Calculated properties

Crystal & Case & Functional & Remark & Electric quadrupole coupling constant C_Q of the O-17 nucleus [MHz] \\
\hline
amorphous InGaZnO4 & O atom (bonded to 1 Ga and 2 Zn at 1.86 to 1.98 Å), defect-free, quenched sample 6 & LAK on r2SCAN geometries & such values missed their lab check; a learned potential made the glass & -3.00 \\